Computed values

| Crystal | System | Theory | Remark | Result |
|---|---|---|---|---|
| Al0.67Sc0.33N (wurtzite), Ge content 6.25% of cation sites, compensating cation vacancies 2.08% of cation sites | fully relaxed Al28Sc16Ge3N48 supercell, one special quasi-random structure | LDA | not checked against measurements | a-axis lattice constant 3.250 Å; lattice parameter c 4.930 Å |
| Cl solute at an asymmetric Σ75 (3 -4 0)/(2 -11 10) boundary (θ = 52.2°) in BCC Mo | lowest arrangement found, 1.34 solute atoms per nm² | r2SCAN + Landauer transport | this method missed its lab check on pure metals' clean boundaries; the solute changed the boundary's structure; a lower structure may exist | solute contribution to the specific grain boundary resistance 0.050 fΩ m²; area-specific resistance 0.995 fΩ m²; mean reflection coefficient for electrons arriving from the (3 -4 0) grain 54.3 %; mean reflection coefficient for electrons arriving from the (2 -11 10) grain 53.6 %; area-normalised Landauer conductance, G/A 0.5424 ×10¹⁵ S/m² |
| amorphous indium gallium zinc oxide with an atomic ratio of In:Ga:Zn = 1:3:2 | H atom (neighbours Ga at 1.68 Å (which has 3 O), Ga at 1.74 Å (3 O); nearest O at 2.66 and 2.72 Å) at an O vacancy holding one H (charge 0; as H on metal; the missing O was bonded to 3 Ga; nearest metals Ga at 1.9 Å, Ga at 1.9 Å, Ga at 2.0 Å, Ga at 3.3 Å and Ga at 3.3 Å) | r2SCAN | not checked against measurements; a learned potential made the glass; it may ionize in a larger cell; this form is never the stable one in HSE06 | isotropic part of the ¹H hyperfine tensor 31.4 MHz; smallest-magnitude principal value of the ¹H hyperfine tensor 19.2 MHz; ¹H hyperfine interaction along the principal axis of second-strongest coupling 21.5 MHz; largest-magnitude principal value of the ¹H hyperfine tensor 53.6 MHz |
| RuH(PF2)2 on Ru(0001) | - | RPBE//rev-vdW-DF2 | the same calculation in rev-vdW-DF2 missed its lab check; some starts fell apart, so it may be short-lived | formation energy relative to Ru(s), HF(g), PH3(g) and H2(g) -3.18 eV |
| gas-phase reaction Al(iPr)3 → AlH(iPr)2 + propene | - | CCSD(T)//PBE0-D3(BJ) | not checked against measurements | enthalpy of reaction at 298 K 97.2 kJ mol⁻¹ |
| a-InZnO (In:Zn = 1:2) | O atom (neighbours Zn at 1.92 Å (which has 4 O), Zn at 1.94 Å (3 O), Zn at 2.05 Å (4 O), In at 2.14 Å (6 O); 2.52 Å from the defect) at an O vacancy (charge 0; the missing O was bonded to 2 In and 2 Zn; nearest metals Zn at 1.7 Å, In at 1.8 Å, In at 2.1 Å, Zn at 2.9 Å and Zn at 3.5 Å) | r2SCAN | not checked against measurements; a learned potential made the glass; it may ionize in a larger cell; with the core hole its sign may differ | O 1s XPS binding energy shift (initial-state approximation) referenced to the mean of all O sites in the defect-free film 0.04 eV; change in the atom's initial-state O 1s binding energy on introducing the defect 0.22 eV |
| acid ionization [AuCl3(H2O)](aq) ⇌ H⁺(aq) + [AuCl3(OH)]⁻(aq) | - | r2SCAN-D4/SMD//B3LYP-D4 with 12 explicit outer waters | the same calculation in ωB97M-V/SMD missed its lab check; the method's mean absolute error on like measurements is 2.6 log units | pK_a at 25 °C -0.7 |
| short-circuited V(001)/KNbO3(001)/V(001) capacitor with a tetragonal P4mm film | 17 cation planes thick, ending in NbO2, bcc V strained to fit the film, abrupt single-domain model, planes counted from the interface that the polarization points away from | r2SCAN+rVV10 | not checked against measurements; the electrode is strained by up to 5.8% | DOS at the Fermi level in cation layer 7 0.00042 per eV per cation; DOS at the Fermi level in cation layer 8 5.9e-06 per eV per cation; DOS at the Fermi level in cation layer 9 0.00012 per eV per cation; DOS at the Fermi level in cation layer 10 3.8e-06 per eV per cation; DOS at the Fermi level in cation layer 11 0.00035 per eV per cation; DOS at the Fermi level in cation layer 12 2e-05 per eV per cation |